{"compound": "S-covered Mo(110) at a coverage of 7.2 S atoms/nm², starting from the clean surface", "system": "0.84 nm² cell", "method": "r2SCAN+rVV10", "remark": "from a provisional projection", "mean ICOHP of the intact Mo–Mo back bonds before modification, for surface Mo bonded to 1 S of the added atoms [eV]": -2.27, "final-state average ICOHP of the unbroken back bonds to Mo of surface Mo atoms having 1 added S neighbors [eV]": -2.07}
{"compound": "unsupported ultrathin film of rutile-phase GeO2 (P42/mnm) consisting of 4 cation planes parallel to (110)", "system": "2×1 cell, with 1 NH3 taken up on each face per 36 Å² cell", "method": "r2SCAN+rVV10", "remark": "not checked against measurements", "surface stress along the 5.75 Å cell edge (tensile positive) [N/m]": 2.94, "surface stress f_⊥ (perpendicular to the 5.75 Å cell edge, positive for tension) [N/m]": -1.06, "surface shear stress magnitude along the 5.75 Å cell vector [N/m]": 0.00}
{"compound": "amorphous In-Ga-Zn oxide (In:Ga:Zn = 1:2:1)", "system": "O atom (neighbours Ga at 1.86 Å (which has 3 O), Ga at 1.89 Å (5 O), Zn at 1.93 Å (4 O); 2.48 Å from the defect) at an O vacancy (charge 0; the missing O was bonded to 2 Ga and 1 Zn; nearest metals Ga at 1.5 Å, Ga at 1.6 Å, Zn at 2.1 Å, Zn at 3.4 Å and Ga at 3.5 Å)", "method": "LAK ΔSCF on r2SCAN geometries", "remark": "not checked against measurements; a learned potential made the glass", "O 1s core-level binding energy shift relative to the O average in the defect-free film [eV]": -0.12}
{"compound": "wurtzite ZnO with Mg on 41.7% of the cation sites", "system": "stress-free, one quasi-random Zn28Mg20O48 cell", "method": "DFT (PBEsol)", "remark": "not checked against measurements", "static k value perpendicular to the c-axis at fixed strain": 7.64, "c-axis static dielectric constant, strain-clamped": 8.70}
{"compound": "InGaZnO4 in the amorphous phase", "system": "O atom (bonded to 1 In and 2 Zn; to 1 In and 3 Zn without the defect; 2.12 Å from the defect) at an O vacancy (charge +2; the missing O was bonded to 2 In and 1 Zn; nearest metals In at 2.0 Å, In at 2.1 Å, Zn at 2.8 Å, Zn at 3.5 Å and Ga at 3.6 Å)", "method": "r2SCAN meta-GGA", "remark": "such values missed their lab check; a learned potential made the glass; includes a lasting rearrangement of the glass", "¹⁷O quadrupole coupling constant (C_Q) [MHz]": 5.16, "asymmetry parameter η of the electric field gradient tensor": 0.39}
{"compound": "a free-standing (101) film of 2 cation layers cut from tetragonal (P42/nmc) ZrO2", "system": "indexed on a 3.6 × 3.6 × 5.2 Å cell, with 4 H2O taken up on each face per 45 Å² cell", "method": "r2SCAN+rVV10", "remark": "not checked against measurements", "formation energy relative to monoclinic P21/c bulk and gas-phase H2O at 0 K [meV per cation]": -172.3, "energy of the parent bulk crystal relative to the bulk monoclinic (P21/c) phase [meV per cation]": 60.9}
{"compound": "H loss from cyclo[CH2CH2CH2CH2CH2CH2CHCH]* to the surface, giving cyclo[CH2CH2CH2CHCH2CH2CHCH]* + H*, on Ir(111)", "method": "rev-vdW-DF2", "C-H bond length in the transition state (breaking bond) [Å]": 1.60, "TS imaginary mode frequency with a frozen slab (absolute value) [1/cm]": 741, "net Bader charge of the adsorbate at the transition state [e]": -0.03, "ZPE correction to E_a,fwd [eV]": -0.20}
{"compound": "Mg-substituted C54-TiSi2(111) (Si-terminated, one Si → Mg, site depth 3.1 Å)", "system": "axes a < b < c", "method": "rev-vdW-DF2", "remark": "this method missed its lab check on pure metals; the clean surface is partly reconstructed", "ΔE_sub (Mg from Mg(s), Si to Si(s)) [eV]": 1.16, "E_segr from a like site at 4.4 Å depth to this site (negative if exothermic) [eV]": -0.19}
{"compound": "SiO2/Si0.75Ge0.25(001) stack with the Si0.75Ge0.25 coherently strained to silicon", "system": "Si atom (bonded to 1 O at 1.68 Å and 3 Si at 2.38 to 2.59 Å; 1.4 Å from the defect's centre; 0.4 Å into the Si0.75Ge0.25 from the interface) at an O vacancy (charge 0; 0.7 Å into the amorphous SiO2 from the interface) in a stack", "method": "HSE06 ΔSCF", "remark": "atoms' shifts narrowly missed their lab check; one small model of the interface; the alloy is an ordered stand-in; the frozen core made Si's shifts 12% too large in test molecules", "defect-induced shift in the Si 2p binding energy of the same atom [eV]": -0.43}
{"compound": "the aqueous cleavage of the Si-Si bond of SiH-Si at a corner of a ten-atom cage cut from silicon and capped with H, as on a (111) face (a cluster model of silicon) by OH⁻", "system": "3 further explicit waters, etchant at 1 mol/L, direct path with no adduct", "method": "LC-ωPBE-D3(BJ)/SMD//B3LYP-D4", "remark": "this method missed its lab check", "Gibbs free energy barrier at 25 °C (largest rise from the reactants or any preceding minimum) [kJ mol⁻¹]": 77.1, "base-10 logarithm of the per-bond Eyring rate in s⁻¹ at 25 °C and an etchant concentration of 1 mol L⁻¹": -0.7}
{"compound": "cubic NiSi2 (nickel disilicide)", "space_group": "Fm-3m", "system": "chlorine displaced off-center from the silicon lattice site", "method": "LAK + defect scattering theory", "remark": "not checked against measurements; the real crystal may never be dilute in its defects", "residual resistivity increase per at.% of defects, dilute limit [μΩ cm per at.%]": 27.1}
{"compound": "β-gallium(III) oxide", "space_group": "C2/m", "system": "P incorporated on the O sublattice, charge -1, on the O site with 3 Ga at 1.84 to 1.94 Å", "method": "r2SCAN meta-GGA", "QTAIM charge of a single Ga atom 2.2 Å away from the defect centre [e]": 1.59, "average Bader charge of 2 Ga atoms 2.3 Å from the defect center [e]": 1.75, "average Bader charge of 2 Ga atoms 2.7 Å from the defect center [e]": 1.88, "average Bader charge of 4 O atoms 2.8 Å from the defect center [e]": -1.31, "QTAIM charge of a single O atom 2.9 Å away from the defect centre [e]": -1.31, "average Bader charge of 3 O atoms 3.2 Å from the defect center [e]": -1.30}